According to r2SCAN ΔSCF on r2SCAN+rVV10 geometries, a surface Mo atom (bonded to O and 10 Mo, and to F of the adsorbate; 1.1 Å below the adsorbate-free surface's top heavy atom) beside intact adsorbed CF2 on Mo(110) with one threefold-site O atom per two top-layer Mo atoms (2×1 periodicity) (coverage 0.89 per nm²) (remark: its lab check passed, but had no case like this) has a core-level Mo 3d5/2 binding energy (from the Fermi level, calibrated to one measured line) of 228.14 eV, a core-level Mo 3d5/2 binding-energy shift (relative to the substrate's own line) of 0.24 eV, an initial-state part of the Mo 3d5/2 shift (relative to the substrate's own line) of 0.38 eV and a final-state (screening) part of the Mo 3d5/2 shift (relative to the substrate's own line) of -0.14 eV.